Compound & Symmetry & System & Functional & Result \\
\hline
stannite Ag2ZnSiSe4 & I-42m & -1% biaxial strain in the (001) plane & r²SCAN & energy relative to the unstrained cell 1.001 meV/atom; mean in-plane stress, positive in tension -0.647 GPa \\
BaZnCu2P2 & P-3m1 & - & rSCAN & density of states within about 0.2 eV of the Fermi level 0.077 states/eV per atom \\
niobium telluride NbTe2 & P-6m2 & -3% uniaxial strain along [1-100] & r2SCAN+D3(BJ)-ATM & density of states within about 0.4 eV of the Fermi level 0.745 states/eV per atom \\
C4H8N2O2Se & P-1 & at 4.5 GPa & rVV10 & hole mass (harmonic mean over directions) 2.490 m_e \\
La2PtAs2 & P63/mmc & -1.5% biaxial strain in the (0001) plane & N12 & volume 24.0 Å³/atom \\
cubic BaVO3 & - & - & WC & volume 12.0 Å³/atom \\
In4AlPAs4 & Imm2 & - & PET-OMAD-S (machine-learned potential) & volume 26.5 Å³/atom \\
KCoF3 & P4/mmm & +0.75% uniaxial strain along [001] & PBEsol & magnetic moment 0.00 μB/atom \\
GeBi2S2Te2 & Pmm2 & - & r²SCAN & longest distance from S to its first shell of neighbours 3.097 Å \\
CuZnHgBSe4 & I-4 & - & PBEsol & volume 20.6 Å³/atom \\
cadmium iridium fluoride CdIrF6 & R-3 & - & SevenNet-0 (machine-learned potential) & bulk modulus 16 GPa \\
Sc4TaCd5 & P4/mmm & - & MACE-MPA-0 (machine-learned potential) & volume 21.5 Å³/atom \\